compound, system, method, scissile F–C bond length in the transition structure [angstrom], TS imag. freq. (lower limit) [cm^-1]
bare (0001) face of hexagonal-phase La₂O₃, "etch step CH3F(g) → CH3 (on 1 O) + F (on 3 La), with the surface's La-O formed (CH3F breaking its C-F bond), 1.20 nm² cell", r²SCAN+rVV10, 1.95, 544